| compound | space group | case | method | out-of-plane strain normal to (001) [%] |
|---|---|---|---|---|
| Ta3W2C5 | I4/mmm | -0.8% biaxial strain in the (001) plane | DFT-PBE | 0.321 |
| tetragonal Nb4CN2 | I4/mmm | +1.5% isotropic strain within the (001) plane | DFT-r2SCAN | -0.745 |